compound  case  method  remark  result
Si diffusion along the Σ13 (31-40)[0001] symmetric tilt grain boundary in hcp Ru  -  RPBE  the same calculation in r2SCAN missed its lab check  energy difference between substitutional Si and the most stable state of Si there 0.00 eV; relative energy of the substitutional Si–vacancy pair on Ru sites, referenced to the most stable Si state there 1.06 eV; energy of the Si interstitial/interstitialcy relative to the lowest-energy Si configuration there 1.20 eV
Si diffusion along the coincidence interface of Rh(111) with bcc Ta(110)  6:5 coincidence cell, rotation angle 19.5°, Ta strained by -0.4% and -2.4%  DFT-r2SCAN  this method missed its lab check; an idealized interface  energy difference between substitutional Si and the most stable state of Si there 0.00 eV